Within PBEsol on HSE06 geometries, C on O's site with added H (charge +5; 2.7 Å into the amorphous InGaZnO4 from the interface; nearest its centre are C at 1.9 Å, H at 1.9 Å and O at 2.0 Å) in a stack of non-crystalline Al2O3 layer over a non-crystalline InGaZnO4 underlayer (remark: atoms' shifts narrowly missed their lab check; one small model of the interface; includes a wider rearrangement of the stack; atoms move off their sites) is found to have a change in initial-state In 3d binding energy caused by the defect at one atom 4.0 Å from its centre of 0.67 eV, a change in initial-state O 1s binding energy caused by the defect at one atom 4.1 Å from its centre of 0.93 eV, a change in initial-state Zn 2p binding energy caused by the defect at one atom 4.2 Å from its centre of 0.77 eV, a change in initial-state Zn 2p binding energy caused by the defect at one atom 4.3 Å from its centre of 0.92 eV and a change in initial-state O 1s binding energy caused by the defect at one atom 4.9 Å from its centre of 1.05 eV.